DFT results

W atom adsorbed on Si-terminated WSi2(101) (C11b phase), bulk-terminated, minimum-surface-energy termination / r2SCAN + transition-state theory with r2SCAN vibrations (remark: this method missed its lab check on pure metals' adatoms; a lower path may exist; uses lower magnetic states in which it wasn't relaxed; this ideal face wouldn't be stable in equilibrium) / log10 of the defect diffusivity perpendicular to [010] in cm²/s at 300 °C: -18.7
dinickel silicide (Pnma, orthorhombic), Ni_i defect / PBEsol + transition-state theory with r2SCAN vibrations (remark: the same calculation in r2SCAN missed its lab check on diffusion in compounds; the path runs obliquely to this direction) / log₁₀ of the defect's own diffusivity parallel to a (cm²/s, not multiplied by defect concentration) at 300 °C: -4.9
Ti adatom on the Si-terminated C54 TiSi2(011) surface, top atoms shifted to the lowest form found in the cut's own cell, with a the shortest axis and c the longest / RPBE + transition-state theory with r2SCAN vibrations (remark: the same calculation in r2SCAN missed its lab check on pure metals' adatoms; its lowest form is Si vacancy plus Si adatom plus Ti adatom; a lower path may exist; a lower form of the defect may exist; uses lower magnetic states in which it wasn't relaxed; this form of the face wouldn't be stable in equilibrium) / lg D_defect (D in cm²/s, 300 °C, along [-100]): -12.7 / log10 of the surface-layer thickness–diffusivity product for mass transport (δD, cm^3 s^-1), 100 °C, along [-100], at exact stoichiometry: -32.2 / log10 of the surface-layer thickness–diffusivity product for mass transport (δD, cm^3 s^-1), 300 °C, along [-100], at exact stoichiometry: -24.3 / log10 of the surface-layer thickness–diffusivity product for mass transport (δD, cm^3 s^-1), 400 °C, along [-100], at exact stoichiometry: -22.1
adsorbed Si atom on C49 ZrSi2(130) with Si termination, bulk-terminated, minimum-surface-energy termination / r2SCAN + transition-state theory with r2SCAN vibrations (remark: this method missed its lab check on pure metals' adatoms; a lower path may exist; this ideal face wouldn't be stable in equilibrium) / log10 of the defect diffusivity perpendicular to [001] in cm²/s at 300 °C: -12.2
the Si adatom on Mo/Si-terminated C11b MoSi2(103), ideal cut / r2SCAN + transition-state theory with r2SCAN vibrations (remark: this method missed its lab check on pure metals' adatoms; may include the magnetism of the slab's underside; this ideal face wouldn't be stable in equilibrium) / log10 of the defect diffusivity perpendicular to [010] in cm²/s at 300 °C: -10.2